Simulation summary

Q: What does LDA give for iron selenide (FeSe) in Fm-3m, #225 (remark: not the ground state; doubtful: it includes the strain energy of another functional's geometry)?
A: The E − E(P4/nmm) is 466.4 meV/atom.